{"formula": "amorphous InZnO_x (In/Zn = 1/5)", "case": "O atom (neighbours Zn at 1.97 Å (which has 4 O), Zn at 1.98 Å (4 O), Zn at 1.99 Å (4 O), In at 2.10 Å (5 O); 3.58 Å from the defect) at an O vacancy (charge +2; the missing O was bonded to 1 In and 2 Zn; nearest metals In at 2.1 Å, Zn at 2.3 Å, Zn at 2.4 Å, Zn at 3.1 Å and Zn at 3.1 Å)", "xc": "HSE06 ΔSCF on r2SCAN geometries", "remark": "not checked against measurements; a learned potential made the glass; without the cell's charged background, about 0.2 eV higher per unit of positive charge", "O 1s chemical shift in binding energy, referenced to the average of all O sites in the defect-free film [eV]": 0.11}
{"formula": "amorphous Ga-Zn oxide (Ga:Zn = 1:2)", "case": "O atom (neighbours Ga at 1.94 Å (which has 4 O), Zn at 1.99 Å (4 O), Zn at 2.04 Å (3 O), Ga at 2.10 Å (5 O); 2.61 Å from the defect) at interstitial H (charge -1; as H on metal; nearest metals Zn at 1.6 Å, Zn at 1.7 Å, Ga at 2.5 Å, Zn at 2.9 Å and Zn at 2.9 Å)", "xc": "LAK ΔSCF on r2SCAN geometries", "remark": "not checked against measurements; a learned potential made the glass; usually not the lowest form at this charge; includes a lasting rearrangement of the glass; without the cell's charged background, about 0.2 eV higher per unit of positive charge", "O 1s chemical shift in binding energy, referenced to the average of all O sites in the defect-free film [eV]": 0.29}
{"formula": "bare monoclinic HfO2(001)", "case": "O atom (bonded to O, and to O of the surface) of intact adsorbed O3, coverage 0.95 per nm²", "xc": "HSE06 ΔSCF on r2SCAN+rVV10 geometries", "remark": "not checked against measurements; the surface is metastable, as it has a lower form; at best metastable, as a reacted form is lower; a bond of the surface opens; less sure, as electrons probably drifted into a level that the hole pulls down", "O 1s binding energy minus that of O bonded to O in gaseous O3 [eV]": -0.93}
{"formula": "amorphous InGaO_x (In/Ga = 3/1)", "case": "O atom (of a hydroxyl; neighbours In at 2.14 Å (which has 6 O), In at 2.16 Å (5 O); H at 0.991 Å; 0.99 Å from the defect) at interstitial H (charge -1; as a hydroxyl; nearest metals Ga at 2.4 Å, In at 2.4 Å, In at 2.5 Å, In at 2.7 Å and In at 3.5 Å)", "xc": "r2SCAN ΔSCF", "remark": "a learned potential made the glass; metals trap two of the electrons, and in HSE06 such forms are almost never as stable as charge +1; includes a lasting rearrangement of the glass; without the cell's charged background, about 0.2 eV higher per unit of positive charge", "O 1s chemical shift in binding energy, referenced to the average of all O sites in the defect-free film [eV]": 1.09}
{"formula": "Ge(100)-(2×1) slab with one OH at the same end of every dimer in a row and one H at the opposite end", "case": "O atom (in HO4Ru; bonded to H and Ru; accepting an H bond from O) of reacted RuO4 (turned into HO4Ru (with H from the slab, on Ge)), adsorbed at a surface density of 0.78 × 10¹⁴ per cm²", "xc": "HSE06 ΔSCF on r2SCAN+rVV10 geometries", "remark": "not checked against measurements; other products may be lower", "O 1s BE shift (reference: O attached to Ru in RuO4 vapor) [eV]": -3.61}
{"formula": "cubic Y2O3", "sg": "Ia-3", "case": "Hf on Y's site next to interstitial O, charge -1, on the Y site with 6 O at 2.25 to 2.33 Å, atom: O with 1 Hf at 2.06 Å, 3 Y at 2.26 to 2.29 Å and 4 O at 2.50 to 2.66 Å, part of the defect", "xc": "r2SCAN ΔSCF", "remark": "such values missed their lab check", "O 1s core-level binding energy shift from the defect-free crystal [eV]": -0.75, "initial-state O 1s binding-energy shift with respect to the pristine crystal [eV]": -0.82, "final-state term of the O 1s CLS (referenced to the defect-free bulk) [eV]": 0.07}
{"formula": "TaN(001)/a-HfO2/TaN(001) (+4.8 O/nm²)", "case": "O atom (bonded to 1 Ta at 2.10 Å and 3 Hf at 2.12 to 2.34 Å; 2.6 Å from the defect's centre; 2.0 Å into the amorphous HfO2 from the electrode's outer plane) at an O vacancy (2.0 Å into the amorphous HfO2 from the electrode's outer plane) in a stack", "xc": "LAK ΔSCF on r2SCAN geometries", "remark": "atoms' shifts narrowly missed their lab check; one small model of the interface; the stack has a lower, rebuilt form; includes a wider rearrangement of the stack; atoms move off their sites; the shift's zero is unsure by a few tenths of an eV", "EB(O 1s) − ⟨EB⟩(O 1s in defect-free amorphous HfO2, 3–5.5 Å from the metal) [eV]": 0.01}
{"formula": "amorphous HfO2 on monolayer MoS2", "case": "O atom (bonded to 1 O at 1.46 Å and 2 Hf at 2.25 to 2.26 Å; 0.0 Å from the defect's centre; 1.5 Å into the amorphous HfO2 from the interface) at an O dangling bond (backed by three Hf) (charge +1; 1.5 Å into the amorphous HfO2 from the interface) in a stack", "xc": "r2SCAN ΔSCF on HSE06+D3(BJ) geometries", "remark": "atoms' shifts narrowly missed their lab check; one small model of the interface; the defect has rebonded away from its first site", "O 1s core-electron binding energy shift (ΔCEBE), zeroed at the interior average of the amorphous HfO2 film without the defect [eV]": 2.48}
{"formula": "amorphous InGaO_x (In/Ga = 1/5)", "case": "O atom (neighbours Ga at 1.80 Å (which has 4 O), Ga at 1.92 Å (5 O), In at 2.10 Å (5 O); 2.4 Å from the defect) at an O vacancy holding one H (charge -1; as H on metal; the missing O was bonded to 1 In and 2 Ga; nearest metals Ga at 1.6 Å, In at 1.7 Å, Ga at 2.2 Å, Ga at 3.3 Å and In at 3.4 Å)", "xc": "HSE06 ΔSCF on r2SCAN geometries", "remark": "not checked against measurements; a learned potential made the glass; metals trap two of the electrons, and in HSE06 such forms are almost never as stable as charge +1; includes a lasting rearrangement of the glass; without the cell's charged background, about 0.2 eV higher per unit of positive charge", "O 1s chemical shift in binding energy, referenced to the average of all O sites in the defect-free film [eV]": -0.55}
{"formula": "amorphous Ga-Zn oxide (Ga:Zn = 2:1)", "case": "O atom (neighbours Ga at 1.79 Å (which has 4 O), Ga at 1.82 Å (5 O); 3.53 Å from the defect) at an O vacancy with one H 3.0 Å away (charge -1; as H on metal; the missing O was bonded to 2 Ga and 2 Zn; the metals nearest to the vacant site are Ga at 1.1 Å, Ga at 1.7 Å, Zn at 2.5 Å, Ga at 3.2 Å and Zn at 3.4 Å)", "xc": "r2SCAN ΔSCF", "remark": "not checked against measurements; a learned potential made the glass; metals trap two of the electrons; includes a lasting rearrangement of the glass; without the cell's charged background, about 0.2 eV higher per unit of positive charge", "O 1s chemical shift in binding energy, referenced to the average of all O sites in the defect-free film [eV]": -1.00}
{"formula": "non-crystalline Al2O3 layer over a non-crystalline InGaZnO4 underlayer", "case": "O atom (bonded to 3 Al at 1.79 to 1.94 Å; 2.8 Å from the defect's centre; 4.5 Å into the amorphous Al2O3 from the interface) at an O vacancy with added N (charge -1; 2.6 Å into the amorphous Al2O3 from the interface) in a stack", "xc": "PBEsol ΔSCF on HSE06 geometries", "remark": "atoms' shifts narrowly missed their lab check; one small model of the interface; includes a wider rearrangement of the stack", "O 1s core-level shift relative to the same atom in the defect-free structure [eV]": 0.06, "O 1s ΔBE, initial-state part (with defect minus without, same atom) [eV]": 0.11, "ΔEB^final(O 1s), screening term only, vs. the same atom without the defect [eV]": -0.05}
{"formula": "amorphous indium gallium zinc oxide with an atomic ratio of In:Ga:Zn = 10:1:1", "case": "O atom (of a hydroxyl; neighbours Zn at 1.93 Å (which has 5 O), In at 2.08 Å (6 O); H at 0.996 Å; 1.0 Å from the defect) at interstitial H (charge +1; as a hydroxyl; nearest metals In at 2.6 Å, In at 2.6 Å, Zn at 2.7 Å, In at 2.8 Å and In at 3.3 Å)", "xc": "HSE06 ΔSCF on r2SCAN geometries", "remark": "a learned potential made the glass; without the cell's charged background, about 0.2 eV higher per unit of positive charge", "O 1s chemical shift in binding energy, referenced to the average of all O sites in the defect-free film [eV]": 0.87}
{"formula": "amorphous In-Ga-Zn oxide (In:Ga:Zn = 1:4:1)", "case": "O atom (of a hydroxyl; neighbours Zn at 1.96 Å (which has 4 O), Ga at 2.12 Å (5 O), In at 2.52 Å (6 O); H at 0.961 Å; 0.96 Å from the defect) at interstitial H (charge -1; as a hydroxyl; nearest metals Ga at 2.4 Å, Zn at 2.4 Å, Ga at 2.5 Å, Ga at 2.5 Å and In at 2.8 Å)", "xc": "LAK ΔSCF on r2SCAN geometries", "remark": "a learned potential made the glass; metals trap two of the electrons, and in HSE06 such forms are almost never as stable as charge +1; without the cell's charged background, about 0.2 eV higher per unit of positive charge", "O 1s chemical shift in binding energy, referenced to the average of all O sites in the defect-free film [eV]": 0.50}
{"formula": "amorphous In-Ga-Zn oxide (In:Ga:Zn = 2:1:3)", "case": "O atom (neighbours Zn at 2.07 Å (which has 4 O), In at 2.12 Å (6 O), In at 2.12 Å (6 O), Zn at 2.18 Å (4 O), Zn at 2.40 Å (5 O); 2.4 Å from the defect) at an O vacancy with one H 2.6 Å away (charge -1; as H on metal; the missing O was bonded to 3 In and 1 Zn; the metals nearest to the vacant site are In at 1.8 Å, Zn at 2.3 Å, In at 2.3 Å, In at 2.6 Å and Zn at 2.8 Å)", "xc": "r2SCAN ΔSCF", "remark": "not checked against measurements; a learned potential made the glass; it may ionize in a larger cell; metals trap two of the electrons, and in HSE06 such forms are almost never as stable as charge +1; without the cell's charged background, about 0.2 eV higher per unit of positive charge", "O 1s chemical shift in binding energy, referenced to the average of all O sites in the defect-free film [eV]": -0.57}
{"formula": "bare Cu(111)", "case": "O atom (bonded to H and O, and to Cu of the surface) of intact adsorbed HO2, coverage 1.14 per nm²", "xc": "RPBE ΔSCF on r2SCAN+rVV10 geometries", "remark": "not checked against measurements; at best metastable, as a reacted form is lower", "work-function-corrected O 1s binding energy shift vs. O with 2 bonded H neighbours in H2O vapour (Φ of the adsorbate-free surface added) [eV]": -3.40}
{"formula": "amorphous Si3N4 with 4.3 F and 4.3 NH per nm²", "case": "O atom (bonded to 2 Si of the surface) of adsorbed atomic O, coverage 0.86 per nm²", "xc": "r2SCAN ΔSCF on r2SCAN+rVV10 geometries", "remark": "not checked against measurements; one small patch, and a learned potential made the glass; the surface is metastable, as it has a lower form; a bond of the surface opens", "ΔEB(O 1s) relative to O bound to 2 H in H2O(g) [eV]": -2.63, "O 1s initial-state shift vs. O bound to 2 H in H2O(g) [eV]": 0.47, "final-state contribution to the O 1s core-level shift relative to O bonded to 2 H in gas-phase H2O [eV]": -3.10}
{"formula": "(001)-oriented monoclinic HfO2 on amorphous SiO2", "case": "O atom (bonded to 3 Hf at 2.05 to 2.12 Å; 0.3 Å from the defect's centre; 3.1 Å into the monoclinic HfO2 from the interface) at an O vacancy (charge +2; 3.4 Å into the monoclinic HfO2 from the interface) in a stack", "xc": "PBEsol ΔSCF on HSE06 geometries", "remark": "atoms' shifts narrowly missed their lab check; one small model of the interface; atoms move off their sites; the defect has rebonded away from its first site", "O 1s core-level shift relative to the mean binding energy inside the defect-free monoclinic HfO2 [eV]": 0.56, "O 1s initial-state BE shift relative to the average for atoms inside pristine monoclinic HfO2 [eV]": 0.56, "final-state term of ΔEB(O 1s) relative to the mean EB inside defect-free monoclinic HfO2 [eV]": 0.00}
{"formula": "amorphous indium gallium zinc oxide with an atomic ratio of In:Ga:Zn = 2:1:2", "case": "O atom (neighbours Ga at 1.89 Å (which has 4 O), In at 2.09 Å (6 O), In at 2.25 Å (6 O); 2.84 Å from the defect) at an O vacancy holding one H (charge -1; as H on metal; the missing O was bonded to 3 In and 1 Zn; nearest metals In at 1.8 Å, In at 2.2 Å, Zn at 2.2 Å, In at 2.3 Å and Zn at 3.7 Å)", "xc": "r2SCAN ΔSCF", "remark": "not checked against measurements; a learned potential made the glass; it may ionize in a larger cell; metals trap two of the electrons, and in HSE06 such forms are almost never as stable as charge +1; without the cell's charged background, about 0.2 eV higher per unit of positive charge", "O 1s chemical shift in binding energy, referenced to the average of all O sites in the defect-free film [eV]": -0.48}
{"formula": "amorphous indium gallium zinc oxide with an atomic ratio of In:Ga:Zn = 5:1:6", "case": "hydroxyl's O at interstitial H (charge -1; with two electrons trapped on metals)", "xc": "r2SCAN ΔSCF", "remark": "a learned potential made the glass; without the cell's charged background, about 0.2 eV higher per unit of positive charge; most sites may ionize in a larger cell; some sites aren't minima in HSE06; most sites include a lasting rearrangement of the glass; most sites are probably less stable than at charge +1", "mean O 1s binding-energy shift of the 7 sites coordinated by 1 In and 2 Zn, referenced to the mean for O in the defect-free film [eV]": 1.52}
{"formula": "SiO2/GaN (polar faces)", "case": "O atom (bonded to 1 Si at 1.59 Å and 1 Ga at 1.79 Å with an angle of 121°; 3.0 Å from the defect's centre; 1.3 Å into the amorphous SiO2 from the interface at the N face (000-1) of GaN) at an N dangling bond (backed by three Ga) with O in place of the N (charge 0; 1.0 Å into the GaN from the interface at the N face (000-1) of GaN) in a stack", "xc": "PBEsol ΔSCF on HSE06 geometries", "remark": "atoms' shifts narrowly missed their lab check; one small model of the interface", "O 1s core-level shift relative to the same atom in the defect-free structure [eV]": -0.13, "O 1s ΔBE, initial-state part (with defect minus without, same atom) [eV]": -0.16, "ΔEB^final(O 1s), screening term only, vs. the same atom without the defect [eV]": 0.03}
{"formula": "hydroxyl-covered hexagonal La2O3(0001) bearing 10.0 OH groups per square nanometer", "case": "surface O atom (bonded to 5 La; 3.3 Å below the adsorbate-free surface's top heavy atom) beside the adsorbed product of the step O-H* + AlCl3 → O-AlCl2* + HCl, adsorbed at a surface density of 0.83 × 10¹⁴ per cm²", "xc": "HSE06 ΔSCF on r2SCAN+rVV10 geometries", "remark": "its lab check passed, but had no case like this; one of several forms of this termination; the surface is metastable, as it has a lower form; the substrate's O line converged slowly; the product may have lower forms; a little less sure, as it converged slowly", "oxygen 1s core-electron binding energy shift (ΔCEBE) from the same level in the substrate [eV]": -0.50}
{"formula": "amorphous HfO2 on amorphous InGaZnO4", "case": "O atom (bonded to 1 Sn at 2.07 Å and 3 In at 2.11 to 2.35 Å; bonded to the added Sn; 3.3 Å into the amorphous InGaZnO4 from the interface) at Sn on Ga's site (charge +1; 3.3 Å into the amorphous InGaZnO4 from the interface) in a stack", "xc": "r2SCAN ΔSCF on HSE06 geometries", "remark": "atoms' shifts narrowly missed their lab check; one small model of the interface; includes a wider rearrangement of the stack", "O 1s core-electron binding energy shift (ΔCEBE), zeroed at the interior average of the amorphous InGaZnO4 film without the defect [eV]": 0.38}
{"formula": "Si2N2O on (001)-oriented Si", "case": "O atom (bonded to 2 Si at 1.59 to 1.66 Å with an angle of 167°; 2.6 Å from the defect's centre; 0.3 Å into the amorphous Si2N2O from the interface) at an O vacancy (charge 0; 0.1 Å into the Si from the interface) in a stack", "xc": "HSE06 ΔSCF", "remark": "atoms' shifts narrowly missed their lab check; one small model of the interface", "O 1s core-electron binding energy shift (ΔCEBE), zeroed at the interior average of the amorphous Si2N2O film without the defect [eV]": 0.09}
{"formula": "TiN(001)/a-Al2O3/TiN(001) (+5.2 O/nm²)", "case": "O atom (bonded to 4 Al at 1.84 to 2.18 Å; 2.9 Å from the defect's centre; 5.0 Å into the amorphous Al2O3 from the electrode's outer plane) at an O vacancy (2.1 Å into the amorphous Al2O3 from the electrode's outer plane) in a stack", "xc": "r2SCAN ΔSCF", "remark": "atoms' shifts narrowly missed their lab check; one small model of the interface; the stack has a lower, rebuilt form; the shift's zero is unsure by a few tenths of an eV", "EB(O 1s) − ⟨EB⟩(O 1s in defect-free amorphous Al2O3, 3–5.5 Å from the metal) [eV]": 1.82}
{"formula": "bare zinc-blende ZnS(110)", "case": "O atom (bonded to C, and to Zn of the surface) of intact adsorbed acetic acid, adsorbed at a surface density of 0.82 × 10¹⁴ per cm²", "xc": "PBEsol ΔSCF on r2SCAN+rVV10 geometries", "remark": "not checked against measurements", "O 1s BE shift (reference: O attached to C in AcOH vapor) [eV]": -0.20}
{"formula": "sapphire (Al2O3)", "case": "Mg-on-Al substitution next to a Ge-on-Al substitution (Mg_Al–Ge_Al), charge 0, atom: O with 2 Al at 1.84 to 1.88 Å, 1 Ge at 1.92 Å and 1 Mg at 2.13 Å, 1.9 Å from the defect", "xc": "HSE06 ΔSCF on r2SCAN geometries", "remark": "such values missed their lab check", "O 1s core-level binding energy shift from the defect-free crystal [eV]": 0.02}
{"formula": "Al2O3 on Al0.25Ga0.75N(0001)", "case": "O atom (bonded to 3 Al at 1.76 to 2.08 Å; 2.8 Å from the defect's centre; 5.1 Å into the amorphous Al2O3 from the interface at the Ga face (0001) of Al0.25Ga0.75N) at an O vacancy (charge 0; 3.6 Å into the amorphous Al2O3 from the interface at the Ga face (0001) of Al0.25Ga0.75N) in a stack", "xc": "PBEsol ΔSCF on HSE06 geometries", "remark": "atoms' shifts narrowly missed their lab check; one small model of the interface; the glass has partly ordered", "O 1s core-level shift relative to the same atom in the defect-free structure [eV]": -0.36, "O 1s ΔBE, initial-state part (with defect minus without, same atom) [eV]": -0.15, "ΔEB^final(O 1s), screening term only, vs. the same atom without the defect [eV]": -0.21}
{"formula": "amorphous In-Zn oxide (In:Zn = 5:1)", "case": "O atom (of a hydroxyl; neighbours Zn at 1.91 Å (which has 3 O), Zn at 1.96 Å (4 O); H at 1.000 Å; 1.0 Å from the defect) at interstitial H (charge -1; as a hydroxyl; nearest metals Zn at 2.4 Å, Zn at 2.4 Å, Zn at 2.5 Å, In at 2.5 Å and In at 3.1 Å)", "xc": "HSE06 ΔSCF on r2SCAN geometries", "remark": "a learned potential made the glass; metals trap two of the electrons, and in HSE06 such forms are almost never as stable as charge +1; includes a lasting rearrangement of the glass; without the cell's charged background, about 0.2 eV higher per unit of positive charge", "O 1s chemical shift in binding energy, referenced to the average of all O sites in the defect-free film [eV]": 0.61}
{"formula": "amorphous InGaO_x (In/Ga = 1/1)", "case": "O atom (neighbours Ga at 1.82 Å (which has 4 O), Ga at 2.05 Å (5 O), In at 2.19 Å (5 O); 2.48 Å from the defect) at an O vacancy with one H 3.3 Å away (charge -1; as H on metal; the missing O was bonded to 1 In and 2 Ga; the metals nearest to the vacant site are In at 1.5 Å, Ga at 1.7 Å, Ga at 2.7 Å, Ga at 3.5 Å and In at 3.7 Å)", "xc": "HSE06 ΔSCF on r2SCAN geometries", "remark": "not checked against measurements; a learned potential made the glass; metals trap two of the electrons, and in HSE06 such forms are almost never as stable as charge +1; without the cell's charged background, about 0.2 eV higher per unit of positive charge", "O 1s chemical shift in binding energy, referenced to the average of all O sites in the defect-free film [eV]": -0.63}
{"formula": "amorphous indium gallium zinc oxide with an atomic ratio of In:Ga:Zn = 2:1:1", "case": "hydroxyl's O at interstitial H (charge -1; with two electrons trapped on metals)", "xc": "r2SCAN ΔSCF", "remark": "a learned potential made the glass; without the cell's charged background, about 0.2 eV higher per unit of positive charge; most sites may ionize in a larger cell; some sites aren't minima in HSE06; most sites include a lasting rearrangement of the glass; most sites are probably less stable than at charge +1", "ΔEB(O 1s) relative to the O average in the defect-free film (mean of 33 sites) [eV]": 1.11, "Eb(O 1s, lowest of 33 sites) − Eb(O 1s, defect-free film mean) [eV]": 0.13, "highest O 1s core-level shift among 33 sites, relative to the mean O 1s binding energy of the defect-free film [eV]": 2.46, "mean O 1s binding-energy shift of the 6 sites coordinated by 2 In and 1 Zn, referenced to the mean for O in the defect-free film [eV]": 1.19}
{"formula": "(101) face of alpha-cristobalite SiO2 with 2.4 O-bound trimethylsilyl groups and 2.4 OH groups per square nanometre", "case": "O atom (in a molecule with no bond to the surface; bonded to H and C; donating an H bond to O) of intact adsorbed tBuCOOH, adsorbed at a surface density of 0.61 × 10¹⁴ per cm²", "xc": "PBEsol ΔSCF on r2SCAN+rVV10 geometries", "remark": "not checked against measurements; one of several forms of this termination; at best metastable, as a reacted form is lower", "core-level O 1s binding-energy shift (relative to O bonded to H and C in gaseous tBuCOOH) [eV]": -1.42}
{"formula": "amorphous GaZnO_x (Ga/Zn = 5/1)", "case": "O atom (of a hydroxyl; neighbours Ga at 1.92 Å (which has 4 O), Ga at 2.17 Å (5 O); H at 0.974 Å; 0.97 Å from the defect) at interstitial H (charge -1; as a hydroxyl; nearest metals Ga at 2.5 Å, Ga at 2.8 Å, Ga at 2.8 Å, Ga at 2.8 Å and Zn at 3.2 Å)", "xc": "LAK ΔSCF on r2SCAN geometries", "remark": "a learned potential made the glass; metals trap two of the electrons; without the cell's charged background, about 0.2 eV higher per unit of positive charge", "O 1s chemical shift in binding energy, referenced to the average of all O sites in the defect-free film [eV]": 1.11}